First-principles data

With r2SCAN+rVV10, we obtain for a 4-atom Cu cluster on bare α-Al2O3(0001) (lowest flat-lying form) (remark: the flat form isn't level) a min. d(Cu–Cu), intracluster of 2.33 Å, a d_min to surface O of 2.10 Å, a Bader net charge on the supported cluster (positive = electron-deficient) of -0.01 e, a cluster-projected net spin moment, Hirshfeld scheme of 0.0 μ_B and an adhesion energy of the cluster to the support, without cluster relaxation energy (positive = attractive) of 4.52 eV.
With r2SCAN+rVV10, we obtain for a 2-atom Cu cluster on α-cristobalite SiO2(101) with 4.9 Si-H per nm² (lowest flat-lying form) a min. d(Cu–Cu), intracluster of 2.23 Å, a d_min to surface H of 1.59 Å, a Bader net charge on the supported cluster (positive = electron-deficient) of -0.03 e, a cluster-projected net spin moment, Hirshfeld scheme of 0.0 μ_B and an adhesion energy of the cluster to the support, without cluster relaxation energy (positive = attractive) of 1.10 eV.